Simulation summary

| Formula | Space group | System | Functional | Remark | Result |
|---|---|---|---|---|---|
| YSi | No. 63 | point defect V_Y | DFT-PBEsol | the same calculation in r2SCAN missed its lab check on diffusion in compounds | effective formation energy at 300 °C and exact stoichiometry 2.26 eV |
| Si vacancy on Pt-terminated I4/mmm Pt2Si(101) | - | unreconstructed surface, lowest-energy termination | DFT-r2SCAN | not checked against measurements; this ideal face wouldn't be stable in equilibrium | effective energy of formation at 300 °C with respect to the bulk stoichiometric crystal 1.84 eV |
| Al3Ti | No. 139 | point defect V_Al, tetragonal D0_22-ordered, space group I4/mmm (No. 139) | RPBE | the same calculation in r2SCAN missed its lab check on diffusion in compounds | effective formation energy at 300 °C and exact stoichiometry 2.11 eV |
| V_Lu on the Lu/Si-terminated (001) surface of CrB-type LuSi | - | ideal truncation of the bulk crystal | RPBE | not checked against measurements; this ideal face wouldn't be stable in equilibrium | effective energy of formation at 300 °C with respect to the bulk stoichiometric crystal 0.85 eV |
| the Ni vacancy on Ni/Si-terminated δ-Ni2Si(101) | - | ideal cut, lowest-energy termination | RPBE | not checked against measurements | effective energy of formation at 300 °C with respect to the bulk stoichiometric crystal 0.30 eV |
| Ni vacancy on Si-terminated fluorite NiSi2(111) | - | unreconstructed surface, lowest-energy termination | DFT-PBEsol | not checked against measurements; which defect holds an off-stoichiometry is unsure; a lower form of the defect may exist; this ideal face wouldn't be stable in equilibrium | effective energy of formation at 300 °C with respect to the bulk stoichiometric crystal 0.91 eV |
| the Al adatom on Al-terminated D022 Al3Hf(101) | - | ideal cut, lowest-energy termination | DFT-PBEsol | not checked against measurements | effective energy of formation at 300 °C with respect to the bulk stoichiometric crystal 0.88 eV |
| adatom of zirconium on the P6/mmm Zr4Al3(0001) surface with aluminum as the topmost layer | - | unreconstructed surface, lowest-energy termination | DFT-PBEsol | not checked against measurements; may include the magnetism of the slab's underside; uses lower magnetic states in which it wasn't relaxed | effective energy of formation at 300 °C with respect to the bulk stoichiometric crystal 0.72 eV |
| Mo3Al | No. 223 | Al–vacancy pair on the Mo sublattice | DFT-PBEsol | the same calculation in r2SCAN missed its lab check on diffusion in compounds | effective formation energy at 300 °C and exact stoichiometry 3.87 eV |
| adsorbed Si atom on Si/Ti-terminated Ti5Si3(10-10) (Mn5Si3 structure) | - | unreconstructed surface, lowest-energy termination | RPBE | not checked against measurements; a lower form of the defect may exist | effective energy of formation at 300 °C with respect to the bulk stoichiometric crystal 1.88 eV |
| Mo3Si | No. 223 | Si–vacancy pair on the Mo sublattice | DFT-PBEsol | the same calculation in r2SCAN missed its lab check on diffusion in compounds | effective formation energy at 300 °C and exact stoichiometry 3.81 eV |
| Si monovacancy on the mixed Ni–Si termination of L1_2-type Ni3Si(100) | - | surface reconstructed within the as-cleaved cell, lowest-energy structure found | DFT-PBEsol | not checked against measurements; uses lower magnetic states in which it wasn't relaxed | effective energy of formation at 300 °C with respect to the bulk stoichiometric crystal 0.85 eV |
| Al vacancy on Al-terminated θ-CuAl2(211) | - | unreconstructed surface, lowest-energy termination | DFT-r2SCAN | not checked against measurements; this ideal face wouldn't be stable in equilibrium | effective energy of formation at 300 °C with respect to the bulk stoichiometric crystal 0.39 eV |
| the Li adatom on Al/Li-terminated L12 Al3Li(111) | - | top atoms shifted to the lowest form found in the cut's own cell | DFT-r2SCAN | not checked against measurements; this form of the face wouldn't be stable in equilibrium | effective energy of formation at 300 °C with respect to the bulk stoichiometric crystal 0.10 eV |
| the Ni vacancy on Al-terminated D513 Ni2Al3(10-10) | - | ideal cut, lowest-energy termination | RPBE | not checked against measurements; its lowest form is Al vacancy plus Al on Ni's site | effective energy of formation at 300 °C with respect to the bulk stoichiometric crystal 0.14 eV |
| the Al adatom on Al-terminated CsCl-type RhAl(210) | - | ideal cut, lowest-energy termination | DFT-r2SCAN | not checked against measurements; uses lower magnetic states in which it wasn't relaxed | effective energy of formation at 300 °C with respect to the bulk stoichiometric crystal 1.38 eV |